LAK on r2SCAN geometries gives an O atom (bonded to 2 In and 1 Ga; 3.29 Å from the defect) at an O vacancy (charge 0; the missing O was bonded to 3 In; nearest metals In at 1.7 Å, In at 2.0 Å, In at 2.2 Å, In at 3.2 Å and In at 3.3 Å) in amorphous InGaO_x (In/Ga = 2/1) (remark: such values missed their lab check; a learned potential made the glass) a nuclear quadrupole coupling constant C_Q of ¹⁷O of 4.87 MHz. HSE06 hybrid DFT predicts that O on N's site next to O on N's site in wurtzite AlN (P63mc) (charge +1, spin 1/2, about Cs symmetry, nucleus: N with 4 Al at 1.88 to 1.89 Å, 1.88 Å from the atom with the most spin) (remark: this charge is never the stable one) has an isotropic ¹⁴N hfcc of 27.2 MHz, a ¹⁴N anisotropic hyperfine constant b (A∥ = a + 2b) of 1.89 MHz, a ¹⁴N nuclear quadrupole coupling constant of -0.38 MHz, an asymmetry parameter η of 0.23, an integrated spin magnetization in the atom's Voronoi volume of 0.050 electrons and a N_s↑ − N_s↓ in the atom's PAW sphere of 0.009 electrons. DFT (PBEsol) gives the band of the Hf-F stretch of F bonded to Hf and Mo (3 modes per cell) at the reacting site after the step O-H* + MoF6 → O-MoF5* + HF on hydroxylated m-HfO2(-111) with 2.3 terminal and 2.3 bridging OH groups per nm² (1.3 nm² surface cell) (remark: not checked against measurements; other bonds also changed, which the equation doesn't show; the product may have lower forms; less sure, as it couples to atoms that were held; rough, from few k-points) an absolute IR intensity A per cell (E ∥ surface, both directions summed) of 130 km/mol. HSE06 hybrid DFT predicts that the Zn-Ge pair (Zn_Al–Ge_Al) in α-Al2O3 (R-3c) (charge -1, spin 1/2, about C3 symmetry, nucleus: Al with 6 O at 1.85 to 2.00 Å, 3.56 Å from the atom with the most spin, mean of 3 alike) (remark: this charge is never the stable one) has an aluminum-27 nuclear quadrupole coupling eQV_zz/h of -3.95 MHz, an asymmetry parameter η of 0.61, an integrated spin magnetization in the atom's Voronoi volume of 0.002 electrons, a N_p↑ − N_p↓ in the atom's PAW sphere of 0.001 electrons and a d-orbital spin population in the atom's PAW sphere of 0.001 electrons. rev-vdW-DF2 gives an ordered monolayer of the carboxylic acid C8H8O2 (R-COOH → RCOO* + ½ H2, R = benzyl) on pristine (111) facet of Al (4.84 molecules per square nanometre, with 2 in the computational cell) a number of adsorbate–surface bonds averaged over the molecules of 2 per molecule and an average length of the bonds between the molecule's oxygen and surface aluminum of 1.94 Å. r2SCAN on HSE06 geometries gives the H-Al pair (H_i–Al_Zr) in Hf1 O4 Zr1 (Pc) (polar orthorhombic phase, Hf and Zr in alternate (001) planes, charge +1, spin 1/2, about C1 symmetry, nucleus: Al with 5 O at 1.85 to 1.97 Å and 1 H at 2.13 Å, part of the defect, 2.52 Å from the atom with the most spin) (remark: a lower, rearranged state exists; the isotropic part lacks core polarization) a ²⁷Al isotropic hyperfine coupling constant of -6.72 MHz and an axial part b of the aluminum-27 hyperfine interaction (A∥ = A_iso + 2b) of 0.63 MHz. r2SCAN meta-GGA gives S segregated to the coincidence interface between Mo(110) and Ti(0001) (interfacial solute density of one atom per 1.05 nm², 15:14 surface cells in coincidence at 0.4°, titanium layer strained by 1.4% and -0.6%) (remark: this method missed its lab check; an idealized interface, with no sites tried inside the Ti; the partner has distorted; a lower, rearranged form isn't counted; the host has moments that may be an artifact) a change in Griffith work of interfacial separation per solute atom (Rice-Wang, negative if embrittling), solute on the titanium fracture surface of -1.25 eV and a W_sep(segregated) − W_sep(clean), solute on the Ti free surface of -0.19 J m⁻². r2SCAN meta-GGA predicts that an In atom (with a share of the trapped electrons; neighbours O at 2.12, 2.14, 2.21 and 2.33 Å; nearest metal In at 2.91 Å; 1.77 Å from the defect) at an O vacancy (charge 0; the missing O was bonded to 2 In and 1 Ga; nearest metals In at 1.3 Å, In at 1.8 Å, Ga at 2.9 Å, Zn at 3.3 Å and Zn at 3.5 Å) in amorphous In-Ga-Zn-O (In:Ga:Zn = 1:3:2) (remark: not checked against measurements; a learned potential made the glass; with the core hole its sign may differ) has an initial-state contribution to the In 1s binding energy shift from the average over In atoms in the defect-free film of 0.28 eV and an In 1s BE shift (initial state only, same atom, defective minus pristine) of 0.47 eV. PBEsol ΔSCF on r2SCAN geometries predicts that the Te-Au pair (Te_Si–Au_Si) in Si-I (charge -1, atom: Te with 3 Si at 2.57 Å and 1 Au at 2.71 Å, part of the defect) (remark: such values missed their lab check, which had only other elements; one k-point can split like atoms by about 0.3 eV; less sure, as charge may have moved towards the hole) has a ΔE_B(Te 3d) relative to Te_Si (q = +2) of -1.28 eV. r2SCAN meta-GGA predicts that an O atom (bonded to 3 In and 1 Ga; 3.93 Å from the defect) at an O vacancy holding one H (charge +1; as H on metal; the missing O was bonded to 3 In and 1 Ga; nearest metals In at 2.0 Å, In at 2.1 Å, Ga at 2.1 Å, In at 2.7 Å and Ga at 3.7 Å) in amorphous InGaO_x (In/Ga = 3/1) (remark: not checked against measurements; a learned potential made the glass; without the cell's charged background, about 0.2 eV higher per unit of positive charge; with the core hole its sign may differ) has an initial-state contribution to the O 1s binding energy shift from the average over O atoms in the defect-free film of -0.03 eV and an O 1s BE shift (initial state only, same atom, defective minus pristine) of 0.22 eV. rev-vdW-DF2 predicts that the reaction Rh(acac)(cod)* → Rh(cyclo[CH2CH2CHCHCH2CHCHCH])(acac)* + H* on Rh(211) precovered with 7.9 O per nm² (1.78 nm² cell, acac: acetylacetonate, cod: 1,5-cyclooctadiene) (remark: this method missed its lab check on clean surfaces' barriers; the barrier may be too high, as the path starts above the reactants' lowest state; the surface itself rearranges; any barrier to entering the layer is left out) has an E_TS relative to the gas-phase reactant of -0.50 eV. HISS predicts that technetium on the zinc site in ZnO (spin magnetic moments of 2 and 1 μB in charge states +3 and +2, respectively) (remark: the spin is unsure; this method missed its lab check) has a (+3/+2) charge transition level above the VBM of 1.55 eV and a (+3/+2) charge transition level below the CBM of 1.91 eV.